r2SCAN run on monoclinic ordered TiGe0.25Si0.75 (P21/m, #11), neutral V_Si center, Wyckoff position 2e at (0.85, 0.25, 0.27), Si-rich limit finished: unrelaxed formation energy = 2.59 eV
r2SCAN+rVV10 run on orthorhombic Si2Te (Cmcm, #63) finished: nearest neighbours (Si–Si) = 2.36 Å, nearest neighbours (Si–Te) = 2.53 Å
r2SCAN with HSE06 band edges run on Ca3AsN (Pnma), La on Ca's site, site 4c at 0.01 0.25 0.04, in the growth that favours it most (remark: further charges may be stable) finished: formation energy with Fermi level in mid gap = -0.30 eV
HSE06 run on rhombohedral zinc indium gallium oxide (ZnInGaO4) (R3m, #160), Si_Zn center (remark: further charges may be stable) finished: transition level above valence band (+2/+1) = 2.92 eV, transition level below conduction band (+2/+1) = 0.11 eV, transition level above valence band (+1/0) = 3.00 eV, transition level below conduction band (+1/0) = 0.03 eV
r2SCAN with HSE06 band edges run on rutile HfO2, C_O center (remark: further charges may be stable) finished: zero phonon line (hole capture at charge +3) = 2.97 eV, relaxation energy (hole capture at charge +3) = 1.77 eV, mean phonon energy (hole capture at charge +3) = 65 meV, classical barrier to nonradiative capture (hole capture at charge +3) = 0.20 eV, emission peak if radiative (hole capture at charge +3) = 1.20 eV, emission width at 300 K (hole capture at charge +3) = 0.86 eV
HSE06 run on monoclinic Ga2O3, Si_Ga-Zn_Ga pair finished: net spin moment (charge +1) = 1 μB, net spin moment (charge 0) = 0 μB
r2SCAN run on orthorhombic intermetallic Sc3HfCo4 (Pmmm, #47), (011) face, ScCo-terminated, with HfCo beneath finished: work function = 3.58 eV
r2SCAN run on hexagonal BaYZn3GaO7 (P63mc, #186), (10-10) face, terminated by a half layer of O, with BaYZn beneath, from the bulk band edges finished: ionization potential = 5.51 eV
r2SCAN run on In2Nb3F9 (C2/m), (110) surface, ending in InF over F finished: surface energy = 0.13 J/m²
r2SCAN run on orthorhombic intermetallic Y2Al (Pnma, #62), (001) face, Y-terminated, with Al beneath finished: work function = 3.34 eV
r2SCAN run on cubic C (Fd-3m, #227), (110) face, terminated by a half layer of C, with C beneath, from the bulk band edges finished: ionization potential = 5.68 eV [experiment: C (diamond, Fd-3m): ionisation energy 6.02 eV (single crystal, photoelectric threshold, type IIb, photoemission)]
r2SCAN+U run on Tutton salt Rb2Ni(SeO4)2·6H2O, (010) face, O-terminated, with OH beneath finished: moment within spheres of topmost atoms (Ni) = 1.73 μB
r2SCAN+rVV10 run on monoclinic Ba2P2S6 (P21/c, #14), (100) face, S-terminated, with S and Ba beneath finished: surface energy = 0.36 J/m²
r2SCAN with HSE06 band edges run on tetragonal Ag2GaBSe4 (I-4, #82), V_Se center finished: transition level above valence band (+2/0) = 0.44 eV, transition level below conduction band (+2/0) = 1.50 eV, transition level above valence band (0/-1) = 1.64 eV, transition level below conduction band (0/-1) = 0.30 eV, transition level above valence band (-1/-2) = 1.81 eV, transition level below conduction band (-1/-2) = 0.12 eV
HSE06 run on zinc-blende InP (F-43m), Si on In's site next to a vacancy of P (remark: shallow levels aren't counted) finished: highest stable charge = 3 e, lowest stable charge = 0 e
r2SCAN run on BaRuO4F (P-1), (021) surface, ending in O over O, O, O and BaRuF, from the bulk band edges finished: electron affinity = 5.40 eV
r2SCAN+U run on monoclinic CoV2O6, (001) face, O-terminated, with V beneath finished: tensile surface stress averaged over directions = 3.8 N/m
r2SCAN run on rhombohedral MgGeF6 (R-3, #148), (0001) face, terminated by a half layer of Mg, with 3 F beneath finished: surface energy = 0.76 J/m²
r2SCAN run on tetragonal calcium chromium phosphide (CaCr2P2) (I4/mmm, #139), (001) face, terminated by a half layer of Ca, with P beneath finished: moment within spheres of topmost atoms (Cr) = 2.67 μB
HSE06 run on monoclinic Ba2WO3F4 (Cc, #9), W_i center (remark: further charges may be stable) finished: transition level above valence band (+3/+1) = 3.98 eV, transition level below conduction band (+3/+1) = 1.32 eV, transition level above valence band (+1/0) = 4.78 eV, transition level below conduction band (+1/0) = 0.51 eV
r2SCAN run on cubic dysprosium oxide (Dy2O3) (Ia-3, #206), (111) face, terminated by 3 O, with 3 O and 3 O beneath, from the bulk band edges (remark: 4f levels left out) finished: electron affinity = 1.74 eV
r2SCAN run on monoclinic SiO2 (Cc, #9), (110) face, O-terminated, with SiO beneath, from the bulk band edges finished: electron affinity = 4.70 eV [experiment: SiO2 (amorphous): electron affinity 0.9 eV (298 K)]
HSE06 run on rhombohedral ordered Ba0.8Ca0.2S (R-3m, #166), (10-110) face, Ba4CaS5-terminated, with Ba4CaS5 beneath, from the bulk band edges finished: electron affinity = 1.93 eV
r2SCAN with HSE06 band edges run on spinel ZnGa2O4, V_Zn center finished: emission width at 300 K (electron capture at charge -1) = 0.66 eV